A V_Sc^{×} center in ScAg2Zn (P4mm) (simulation box of 32 atoms) was studied in DFT-PBEsol, where its density of states within about 0.4 eV of the Fermi level equals 0.574 states/eV per atom. A Sc_i^{×} center in Sc6As5Se (C2/m) (simulation box of 36 atoms) was studied in DFT-PBEsol, where its density of states within about 0.4 eV of the Fermi level equals 0.366 states/eV per atom. Within PBEsol+DMFT, Fe5Si (P4/mmm) is found to have a largest lasting moment of a d shell in the paramagnet of 2.189 μB and a largest instantaneous moment of a d shell of 2.546 μB. Within optB88-vdW, the (001) facet of Hf2Zr2Nb3N7 (C2/m) (slab thickness = 14.0 Å) is found to have a density of states within about 0.2 eV of the Fermi level of 0.343 states/eV per atom.